DFT results

BSE on r²SCAN predicts that Cu₂MgSiSe₂S₂ (space group Pmn2₁) (element: S) has a depth of the S K edge's first peak under the conduction band by the Bethe-Salpeter equation of -0.9 eV and a linear dichroism of the S K edge of 0.17 Mb.